Calculated properties

compound, system, method, N↑ − N↓ in the atom's Voronoi cell [electrons]
monoclinic HfO2, "Mn_Hf center, charge 0, spin 3/2, about C1 symmetry, nucleus: Hf with 7 O at 2.05 to 2.27 Å, 3.29 Å from the atom with the most spin", DD-PBE0 on HSE06 geometries, 0.004